At the r2SCAN+rVV10 level, Cs4Tl3AgBr8 (space group R-3m, #166) shows a normalized first moment of the occupied Ag 4d projected density of states about the VBM of -1.63 eV, a 4p orbital population per Br atom (occupied states) of 5.6 and a normalized first moment of the occupied Br 4p projected density of states about the VBM of -1.41 eV. At the r2SCAN+rVV10 level, Rb2Mg3GeP4 (space group C222, #21) shows a normalized first moment of the occupied P 3p projected density of states about the VBM of -1.77 eV.